DFT results

Crystal, Space group, Case, Theory, Remark, Only stable charge [e]
Ge4Se3S, P-1, "Na_i, alloy with ordered site occupancies", r2SCAN+rVV10 with HSE06 band edges, the carriers may be the host's own; a lower state may be missing; a further charge may be stable, 1
MgZnO2, Pmc21, "Cd on Zn's site, an ordered alloy", r2SCAN with HSE06 band edges, a further charge may be stable, 0.00
YAG (Y3Al5O12), Ia-3d, Gd on Y's site, r2SCAN with HSE06 band edges, -, 0.00
rhombohedral Bi2Te3, R-3m, Ir on Bi's site, r2SCAN+rVV10 with HSE06 band edges, this method missed its lab check, 0.00
GaAlSb2, P-4m2, "Y_Al, alloy with ordered site occupancies", DD-RSH-CAM, -, 0.00
InAl3As4, P-43m, "Ga on Al's site, an ordered alloy", DD-RSH-CAM, -, 0.00